## cubic V6NiSi (Pm-3), (1,1) superlattice
PBEsol results
largest atomic spin magnetic moment: 0.137 Bohr magnetons

## cobalt bromide, ultrathin sheet, bilayer, parallel stacking, Br over Co
HSEsol results
largest atomic spin magnetic moment: 2.634 Bohr magnetons

## CdMnS2 (P3m1)
LDA results
largest atomic spin magnetic moment: 4.490 Bohr magnetons

## hexagonal LaCeBr6 (P-6)
HSE06+D3(BJ) results
largest atomic spin magnetic moment: 0.984 Bohr magnetons